Computed values

r2SCAN gives Ba3UAgS6 [R-3c] a maximum site-projected spin moment of 1.163 Bohr magnetons.

r2SCAN predicts that the point defect H_{i} (q = 0) in FeSrBaO4 [Cmcm] (28 atoms/cell) has a maximum site-projected spin moment of 3.710 Bohr magnetons.

PBEsol gives the point defect Na_{Ge} (site 1 of 3) in CaGe2O5 [P-1] (1 out of 8) (remark: doubtful: two programs disagree under PBEsol) a maximum site-projected spin moment of 0.630 Bohr magnetons.

PBEsol predicts that a TbNaS2(11-20) slab [R-3m] (film thickness 4.0 Å) has a maximum site-projected spin moment of 5.856 Bohr magnetons.

r2SCAN gives a NiRhTi2Sb2(11-20) slab [R3m] (film thickness 4.2 Å) a maximum site-projected spin moment of 0.561 Bohr magnetons.

HSE03 gives the point defect Fe_{Co} in Ni4Pd3Co [C2/m] (1 out of 4) a maximum site-projected spin moment of 3.524 Bohr magnetons.

r2SCAN predicts that CrMnF5 [C2/c] has a maximum site-projected spin moment of 4.335 Bohr magnetons.

r2SCAN+rVV10 predicts that the point defect Bi_{Sn} in suredaite (SnPbS3) (1 out of 8) has a maximum site-projected spin moment of 0.112 Bohr magnetons.

PBEsol predicts that the (11-20) surface of Zr2VC [P63/mmc] (8.0 Å film) (remark: doubtful: the cells may differ in a second way, such as a distortion that only some of them made, so their differences needn't come from the stated change) has a maximum site-projected spin moment of 0.000 Bohr magnetons.

HLE16 gives the point defect V_{N} (q = 0) (2-fold site) in BaN3Cl [P2_1/m] (30 atoms/cell) (remark: doubtful: the result may have an error that comes from the set-up or the analysis) a maximum site-projected spin moment of 0.297 Bohr magnetons.

r2SCAN gives the point defect Hf_{i} (q = 0) in HfLa2O5 [C2/c] (48 atoms/cell) (remark: doubtful: two programs disagree under PBEsol) a maximum site-projected spin moment of 0.407 Bohr magnetons.

PBEsol gives a MnKRbF6(110) slab [F-43m] (film thickness 8.8 Å) a maximum site-projected spin moment of 2.485 Bohr magnetons.

r2SCAN+rVV10 gives the point defect Pd_{Ni} in Ni2SiO4 spinel (1 out of 8) a maximum site-projected spin moment of 1.686 Bohr magnetons.

MS0 predicts that MoLaO4 [I4_1/amd] has a maximum site-projected spin moment of 0.730 Bohr magnetons.

HISS gives Mo2NbVO10 [P4mm] a maximum site-projected spin moment of 0.766 Bohr magnetons.

HSEsol gives Cr3Ti3HfN7 [I4mm] (remark: not the ground state) a maximum site-projected spin moment of 2.597 Bohr magnetons.